First-principles data

Compound, Space group, System, Method, Remark, Result
NiTiSi2, "Pmn2_1, no. 31", "+1.6% biaxial strain in the (001) plane, other dimensions held", DFT (PBEsol), -, DOS within ~0.2 eV of EF 0.385 states/eV per atom; E_strained − E_unstrained 7.499 meV atom⁻¹; direction-averaged in-plane stress σip (positive for tension) 5.928 GPa
Al5Ni, "C2/m, no. 12", -, RPBE, -, DOS within ~0.2 eV of EF 0.383 states/eV per atom
VSnS4, -, "sheet, -0.75% biaxial strain in its plane", DFT (PBEsol), -, DOS within ~0.2 eV of EF 0.437 states/eV per atom; DOS spin polarization near EF 45.64 %; largest on-site spin moment 0.670 Bohr magnetons; E_strained − E_unstrained 1.413 meV atom⁻¹; average in-plane stress (tensile positive) -0.688 N/m
Hf2ZrTi2N5, Cm, "+2.4% biaxial strain in the (010) plane, other dimensions held", rev-vdW-DF2, -, DOS within ~0.2 eV of EF 0.416 states/eV per atom
PdCoSi2, "P2_1, no. 4", -1.5% uniaxial strain along [010], DFT (PBEsol), -, DOS within ~0.2 eV of EF 0.414 states/eV per atom; E_strained − E_unstrained 1.459 meV atom⁻¹; uniaxial stress (tension positive) -2.549 GPa
A15 GaV3, -, -, WC, -, DOS within ~0.2 eV of EF 1.824 states/eV per atom
SiAl2, P-3m1, -, DFT-LDA, -, DOS within ~0.2 eV of EF 0.405 states/eV per atom; average vF 13.20 10⁵ m/s
RuTiLa2O6, "P4/mmm, no. 123", -, DFT (PBE), -, DOS within ~0.2 eV of EF 0.253 states/eV per atom
Cu3VTi2, "P3m1, no. 156", at 15 GPa, DFT (PBE), -, DOS within ~0.2 eV of EF 0.815 states/eV per atom
AlAg5Y2, "R-3m, no. 166", -, PW91, -, DOS within ~0.2 eV of EF 0.579 states/eV per atom
Al3Cu, "C2/m, no. 12", +2.4% uniaxial strain along [100], RPBE, -, DOS within ~0.2 eV of EF 0.360 states/eV per atom; E_strained − E_unstrained 2.025 meV atom⁻¹; uniaxial stress (tension positive) 1.631 GPa
VMoC2, R-3m, -, DFT (PBE), -, DOS within ~0.2 eV of EF 0.558 states/eV per atom; average vF 5.133 10⁵ m/s
GaPtLi2, "F-43m, no. 216", "+3% biaxial strain in the (110) plane, other dimensions held", DFT (PBEsol), -, DOS within ~0.2 eV of EF 0.353 states/eV per atom; average vF 8.351 10⁵ m/s; E_strained − E_unstrained 14.73 meV atom⁻¹; direction-averaged in-plane stress σip (positive for tension) 5.443 GPa
Nb2TiCN2, "P-3m1, no. 164", -, DFT (PBE), -, "DOS within ~0.2 eV of EF 0.440 states/eV per atom; unscreened plasma energy averaged over polarisation directions 7.321 eV; intraband plasma frequency ωp (E ∥ ab) 7.372 eV; c-axis unscreened plasma energy 7.218 eV; product of resistivity and electron mean free path, averaged over directions 6.712 10⁻¹⁶ Ω m²; bulk resistivity × MFP, basal plane 6.633 10⁻¹⁶ Ω m²"
CrSnF6, R-3, -, DFT-LDA, -, DOS within ~0.2 eV of EF 0.328 states/eV per atom; DOS spin polarization near EF -0.95 %; largest on-site spin moment 2.982 Bohr magnetons
Ni2LuSi2, "I4/mmm, no. 139", "-3% biaxial strain in the (001) plane, other dimensions held", DFT (PBEsol), -, DOS within ~0.2 eV of EF 0.638 states/eV per atom; E_strained − E_unstrained 27.52 meV atom⁻¹; direction-averaged in-plane stress σip (positive for tension) -10.99 GPa
Fe4Ni, Fmmm, -1% biaxial strain in the (001) plane, DFT-LDA, -, DOS within ~0.2 eV of EF 1.139 states/eV per atom; DOS spin polarization near EF 10.23 %; largest on-site spin moment 2.006 Bohr magnetons; E_strained − E_unstrained 3.113 meV atom⁻¹; direction-averaged in-plane stress σip (positive for tension) -4.763 GPa
NiRuNbSi2, "I-4m2, no. 119", on the lattice of ZrRuNiSi2, SCAN, -, DOS within ~0.2 eV of EF 0.521 states/eV per atom
TaHf5, P-62m, -, LDA (VWN), -, DOS within ~0.2 eV of EF 1.223 states/eV per atom
AgNiRu, "Fmm2, no. 42", on the lattice of RuNiCu, AM05, -, DOS within ~0.2 eV of EF 1.338 states/eV per atom; average vF 2.739 10⁵ m/s
ordered Hf0.25Ti0.75, "Imm2, no. 44", -, vdW-DF2, -, DOS within ~0.2 eV of EF 1.151 states/eV per atom; average vF 2.501 10⁵ m/s
AlRhCu, "Pmmm, no. 47", -, r2SCAN meta-GGA, -, DOS within ~0.2 eV of EF 0.363 states/eV per atom; average vF 7.384 10⁵ m/s
ordered Ta0.6Nb0.4C, "C2/m, no. 12", +2.4% biaxial strain in the (001) plane, SCAN, -, DOS within ~0.2 eV of EF 0.328 states/eV per atom
CuS, "P4_2/mmc, no. 131", "+3% biaxial strain in the (001) plane, other dimensions held", PBEsol+D3(BJ), -, DOS within ~0.2 eV of EF 0.395 states/eV per atom; average vF 6.231 10⁵ m/s
WB4, "Immm, no. 71", on the lattice of CrB4, revTPSS, -, DOS within ~0.2 eV of EF 0.062 states/eV per atom
PtCu, P-6m2, -, r2SCAN meta-GGA, -, DOS within ~0.2 eV of EF 0.391 states/eV per atom; average vF 8.090 10⁵ m/s
ordered Ta0.4Nb0.6N, "P-6m2, no. 187", -0.75% biaxial strain in the (0001) plane, DFT (PBE), doubtful, DOS within ~0.2 eV of EF 0.065 states/eV per atom
SnSSe, "P6_3mc, no. 186", -, LDA+SOC, -, DOS within ~0.2 eV of EF 0.374 states/eV per atom
RuZrHf2N4, "Pmmm, no. 47", -1.6% biaxial strain in the (001) plane, revTPSS, -, DOS within ~0.2 eV of EF 0.345 states/eV per atom
ordered PbGe1.5Si1.5, "Cm, no. 8", on the lattice of Sn2Ge3Si3, DFT (PBEsol), doubtful, DOS within ~0.2 eV of EF 0.061 states/eV per atom
TaCd3, Pm-3m, -, DFT (PBEsol), -, DOS within ~0.2 eV of EF 0.350 states/eV per atom; average vF 5.529 10⁵ m/s; Voigt–Reuss–Hill shear modulus 56.34 GPa; aggregate Young's modulus Y (VRH) 146.2 GPa; elastic stiffness constant C11 172.0 GPa; elastic stiffness constant C12 94.96 GPa
rock-salt LaSb, "Fm-3m, no. 225", at 1 GPa, LDA (VWN), doubtful, DOS within ~0.2 eV of EF 0.143 states/eV per atom